DFT results

When In₄La₃ in Cmcm is calculated with r2SCAN meta-GGA, the La 5d partial density of states at the Fermi level per eV per La atom is 0.78, the La 4f partial density of states at the Fermi level per eV per La atom is 0.065, the In 5s partial density of states at the Fermi level per eV per In atom is 0.032 and the In 5p partial density of states at the Fermi level per eV per In atom is 0.33.
We ran r2SCAN meta-GGA on FeSc₃ in Pnma and found that its Sc 3d partial density of states at the Fermi level per eV per Sc atom is 0.44 and its Fe 3d partial density of states at the Fermi level per eV per Fe atom is 0.50.
When AuPd₃Sb₄Sr₂ in P4̄m2 is calculated with r2SCAN meta-GGA, the Sr 4d partial density of states at the Fermi level per eV per Sr atom is 0.26, the Pd 4d partial density of states at the Fermi level per eV per Pd atom is 0.25, the Au 5d partial density of states at the Fermi level per eV per Au atom is 0.12, the Sb 5s partial density of states at the Fermi level per eV per Sb atom is 0.043 and the Sb 5p partial density of states at the Fermi level per eV per Sb atom is 0.44.
We ran r2SCAN meta-GGA on LaAuSi3 in I4mm and found that its La 5d partial density of states at the Fermi level per eV per La atom is 0.37, its La 4f partial density of states at the Fermi level per eV per La atom is 0.11, its Au 5d partial density of states at the Fermi level per eV per Au atom is 0.069 and its Si 3p partial density of states at the Fermi level per eV per Si atom is 0.19.
We ran r²SCAN+rVV10 on RbNiNpSe3 in P21/m and found that its Ni 3d partial density of states at the Fermi level per eV per Ni atom is 0.44, its Np 6d partial density of states at the Fermi level per eV per Np atom is 0.062, its Np 5f partial density of states at the Fermi level per eV per Np atom is 0.72 and its Se 4p partial density of states at the Fermi level per eV per Se atom is 0.11.
We ran r2SCAN meta-GGA on Al₂AuRh in P4/mmm and found that its Rh 4d partial density of states at the Fermi level per eV per Rh atom is 0.59, its Au 5d partial density of states at the Fermi level per eV per Au atom is 0.079 and its Al 3p partial density of states at the Fermi level per eV per Al atom is 0.23.
When Ir₃Sn₂Zr₂ in R3m is calculated with r2SCAN meta-GGA, the Zr 4d partial density of states at the Fermi level per eV per Zr atom is 0.42, the Ir 5d partial density of states at the Fermi level per eV per Ir atom is 0.58, the Sn 5s partial density of states at the Fermi level per eV per Sn atom is 0.034 and the Sn 5p partial density of states at the Fermi level per eV per Sn atom is 0.29.
When AlSc₂Y in P4/mmm is calculated with r2SCAN meta-GGA, the Y 4d partial density of states at the Fermi level per eV per Y atom is 0.76, the Sc 3d partial density of states at the Fermi level per eV per Sc atom is 0.87 and the Al 3p partial density of states at the Fermi level per eV per Al atom is 0.16.
When Sc4Ti2Ge3N3 in C2/c is calculated with r2SCAN meta-GGA, the Sc 3d partial density of states at the Fermi level per eV per Sc atom is 0.34, the Ti 3d partial density of states at the Fermi level per eV per Ti atom is 0.81, the Ge 4s partial density of states at the Fermi level per eV per Ge atom is 0.011, the Ge 4p partial density of states at the Fermi level per eV per Ge atom is 0.13 and the N 2p partial density of states at the Fermi level per eV per N atom is 0.040.
We ran r²SCAN+U on Cl₆Cu₄FMn in F4̄3m and found that its Cu 3d partial density of states at the Fermi level per eV per Cu atom is 1.40, its Mn 3d partial density of states at the Fermi level per eV per Mn atom is 0.21, its Cl 3p partial density of states at the Fermi level per eV per Cl atom is 0.32 and its F 2p partial density of states at the Fermi level per eV per F atom is 0.17.
We ran r2SCAN meta-GGA on NiSc₆Se₅ in C2/m and found that its Ni 3d partial density of states at the Fermi level per eV per Ni atom is 0.11, its Sc 3d partial density of states at the Fermi level per eV per Sc atom is 0.35 and its Se 4p partial density of states at the Fermi level per eV per Se atom is 0.034.
We ran r2SCAN meta-GGA on Al₃Sc₄Ti in P4/mmm and found that its Sc 3d partial density of states at the Fermi level per eV per Sc atom is 0.60, its Ti 3d partial density of states at the Fermi level per eV per Ti atom is 0.36 and its Al 3p partial density of states at the Fermi level per eV per Al atom is 0.16.
When GeIr₂Y₅ in I4/mcm is calculated with r2SCAN meta-GGA, the Y 4d partial density of states at the Fermi level per eV per Y atom is 0.98, the Ir 5d partial density of states at the Fermi level per eV per Ir atom is 0.36, the Ge 4s partial density of states at the Fermi level per eV per Ge atom is 0.011 and the Ge 4p partial density of states at the Fermi level per eV per Ge atom is 0.43.
When AuIn₂ in P2₁/m is calculated with r2SCAN meta-GGA, the Au 5d partial density of states at the Fermi level per eV per Au atom is 0.089, the In 5s partial density of states at the Fermi level per eV per In atom is 0.13 and the In 5p partial density of states at the Fermi level per eV per In atom is 0.34.
When Ag₄Cl₅ in P1̄ is calculated with r²SCAN+rVV10, the Ag 4d partial density of states at the Fermi level per eV per Ag atom is 0.56 and the Cl 3p partial density of states at the Fermi level per eV per Cl atom is 0.55.
When Sr2Pd2Al in C2/c is calculated with r2SCAN meta-GGA, the Sr 4d partial density of states at the Fermi level per eV per Sr atom is 0.19, the Pd 4d partial density of states at the Fermi level per eV per Pd atom is 0.077 and the Al 3p partial density of states at the Fermi level per eV per Al atom is 0.39.
When C₂FeLa in Cc is calculated with r2SCAN meta-GGA, the La 5d partial density of states at the Fermi level per eV per La atom is 0.041, the La 4f partial density of states at the Fermi level per eV per La atom is 0.010, the Fe 3d partial density of states at the Fermi level per eV per Fe atom is 0.10 and the C 2p partial density of states at the Fermi level per eV per C atom is 0.020.
We ran r2SCAN meta-GGA on Ca₂Pd₂Sn in C2/c and found that its Ca 3d partial density of states at the Fermi level per eV per Ca atom is 0.41, its Pd 4d partial density of states at the Fermi level per eV per Pd atom is 0.33, its Sn 5s partial density of states at the Fermi level per eV per Sn atom is 0.034 and its Sn 5p partial density of states at the Fermi level per eV per Sn atom is 1.06.
We ran r2SCAN meta-GGA on LaRuSi₂ in P2₁/m and found that its La 5d partial density of states at the Fermi level per eV per La atom is 0.51, its La 4f partial density of states at the Fermi level per eV per La atom is 0.082, its Ru 4d partial density of states at the Fermi level per eV per Ru atom is 0.47 and its Si 3p partial density of states at the Fermi level per eV per Si atom is 0.23.
When Nb₂O₁₄Ti₅ in Cmmm is calculated with r²SCAN+U, the Ti 3d partial density of states at the Fermi level per eV per Ti atom is 0.40, the Nb 4d partial density of states at the Fermi level per eV per Nb atom is 0.35 and the O 2p partial density of states at the Fermi level per eV per O atom is 0.013.
When Ti2Se3 in P-31c is calculated with r2SCAN meta-GGA, the Ti 3d partial density of states at the Fermi level per eV per Ti atom is 0.70 and the Se 4p partial density of states at the Fermi level per eV per Se atom is 0.048.
We ran r2SCAN meta-GGA on Ag₂AsBaGe in I4mm and found that its Ba 5d partial density of states at the Fermi level per eV per Ba atom is 0.20, its Ag 4d partial density of states at the Fermi level per eV per Ag atom is 0.059, its Ge 4s partial density of states at the Fermi level per eV per Ge atom is 0.027, its Ge 4p partial density of states at the Fermi level per eV per Ge atom is 0.49, its As 4s partial density of states at the Fermi level per eV per As atom is 0.021 and its As 4p partial density of states at the Fermi level per eV per As atom is 0.24.
We ran r2SCAN meta-GGA on GaGeLa in Cc and found that its La 5d partial density of states at the Fermi level per eV per La atom is 0.26, its La 4f partial density of states at the Fermi level per eV per La atom is 0.052, its Ga 4s partial density of states at the Fermi level per eV per Ga atom is 0.046, its Ga 4p partial density of states at the Fermi level per eV per Ga atom is 0.091, its Ge 4s partial density of states at the Fermi level per eV per Ge atom is 0.036 and its Ge 4p partial density of states at the Fermi level per eV per Ge atom is 0.079.
We ran r²SCAN+rVV10 on SrZrTe4 in Cmcm and found that its Sr 4d partial density of states at the Fermi level per eV per Sr atom is 0.14, its Zr 4d partial density of states at the Fermi level per eV per Zr atom is 0.10, its Te 5s partial density of states at the Fermi level per eV per Te atom is 0.017 and its Te 5p partial density of states at the Fermi level per eV per Te atom is 0.51.